{"compound": "orthorhombic NiSi (nickel monosilicide)", "space_group": "No. 62", "system": "MnP structure with b < a < c, strained uniaxially along the (001) normal, no lateral cell relaxation", "method": "r2SCAN", "remark": "past the first instability in r2SCAN", "bond length d of the most stretched Ni–Ni pair at a tensile strain of 12% [Å]": 3.075, "bond length d of the most stretched Ni–Ni pair at a tensile strain of 15% [Å]": 3.237, "bond length d of the most stretched Ni–Ni pair at a tensile strain of 18% [Å]": 3.426, "bond length d of the most stretched Ni–Ni pair at a tensile strain of 18.8% [Å]": 3.472, "bond length d of the most stretched Ni–Ni pair at a tensile strain of 19.5% [Å]": 3.521}
{"compound": "H_i near a-SiO2 on β-Ga2O3(010)", "system": "3.4 Å into the amorphous SiO2 from interface 1, bonded to 1 O at charge +1, bonded to 1 Si at charge -1, Fermi level at the VBM of β-Ga2O3, against H2 molecules", "method": "HISS", "remark": "one site in one model; its depth differs with its charge; not checked against measurements", "formation energy, charge state +1 [eV]": -4.32, "formation energy, charge state -1 [eV]": 5.72}
{"compound": "interstitial fluorine in low-density amorphous InGaZnO4 (4.75 g/cm³)", "system": "site where it relaxes to a fluoride ion in the -1 charge state, F coordinated to Zn (1.93 Å) and In (2.25 Å), Fermi level at the CBM, relative to ½F2", "method": "DD-PBE0", "remark": "a learned potential made the glass; not checked against measurements; one site in one model", "formation energy of the defect in the -1 charge state [eV]": -4.45}
{"compound": "the reaction MoF5(g) + 17/12 Si3H8(g) → MoSi2(s) + 1/4 SiF4(g) + 2 SiF2(g) + 17/3 H2(g)", "method": "ωB97M(2) with measured sublimation enthalpies and rev-vdW-DF2's formation energy of the solid", "remark": "the same calculation in ωB97M-V missed its lab check", "ΔHr at 298 K [eV]": -6.26}